Simulation summary

Within PBE, Cu2InAlO4 [P-3m1, #164] is found to have an atomic volume of 12.2 Å³/atom. PbSiCSn [R3m, #160] (3 GPa) was studied in PBE, where its atomic volume equals 20.2 Å³/atom.